When thermally activated ALD of IrSi using Ir(CH₂CHCH₂)(CO)₃/SiH₃Cl cycles on IrSi(011) terminated by silicon (cell edges b < a < c) (doses: 10 Pa for 2 s then 100 Pa for 10 s, with 5 s purges) is calculated with a mean-field microkinetic model on optB88-vdW//rev-vdW-DF2 (worse than guessing on published processes) (remark: this model missed its lab check; growth from the precursor alone may be false; the model has no sink for the precursor's carbon, so any that stays limits growth; some by-products' volatility is assumed; no growth of IrSi, with solid SiC favoured; that may be false, as this functional puts deposition too far uphill; not yet steady), the net growth per cycle of iridium at a deposition temperature of 100 °C is 0.00 atoms/nm² and the net growth per cycle of silicon at a deposition temperature of 100 °C is 0.00 atoms/nm².

We ran PBEsol (partly with r2SCAN force constants) + T-matrix and Boltzmann transport on a germanium atom occupying a gallium lattice site in GaInZnO₄ (space group R3m, no. 160) (ordered structure, charge state +1, phonon-carrier scattering neglected, defect concentration 1×10²⁰ cm⁻³, directionally averaged) (remark: the same calculation in r2SCAN missed its lab check on dopants that give free carriers; the defect's scattering is probably a little low; the real, disordered material conducts heat much less well) and found that its κ_lat at room temperature with the defect modeled as a pure force-constant perturbation is 22.8 W/(m K).

We ran transition-state theory on r2SCAN+rVV10 on the reaction O-H* + SiH2(NEt2)2 → O-SiH(NEt2)2* + H2 (first ligand exchange) on SiO₂(101) (α-cristobalite, 4.9 single silanols/nm²) (cell area 1.63 nm²) (remark: this method missed its lab check on barriers) and found that its base-10 logarithm of the forward reaction rate constant (s⁻¹) from the adsorbed complex at 100 °C is -5.6, its base-10 logarithm of the forward reaction rate constant (s⁻¹) from the adsorbed complex at 200 °C is -1.9, its base-10 logarithm of the forward reaction rate constant (s⁻¹) from the adsorbed complex at 300 °C is 0.5 and its base-10 logarithm of the forward reaction rate constant (s⁻¹) from the adsorbed complex at 400 °C is 2.2.

We ran HSE06 on r2SCAN geometries on an In atom (bonded to 6 O; 3.64 Å from the defect) at interstitial H (charge -1; as H on metal; nearest metals In at 1.9 Å, In at 2.2 Å, In at 2.6 Å, In at 3.2 Å and In at 3.3 Å) in amorphous InGaZnO_x (In/Ga/Zn molar ratio 10/1/1) (remark: such values missed their lab check, which had only other elements; a learned potential made the glass; usually not the lowest form at this charge) and found that its ¹¹⁵In quadrupolar coupling constant C_Q is 291 MHz.